Computed values

| Crystal | Symmetry | Theory | Net magnetic moment [μB per atom] |
|---|---|---|---|
| β-lanthanum scandium borate | No. 155 | HSE | 0.00 |
| Cd2ZnTe2Se | No. 156 | r²SCAN+rVV10 | 0.00 |
| Ga3Te4 | P-43m | r²SCAN+rVV10 | 0.00 |
| LiPd3In4 | No. 229 | r²SCAN | 0.00 |
| B2 YIn | No. 221 | r²SCAN | 0.00 |
| Cu3TaTe2S2 | No. 35 | r²SCAN | 0.00 |
| NiAs-type IrSn | - | r²SCAN | 0.00 |
| Nb8Fe | No. 69 | r²SCAN | 0.00 |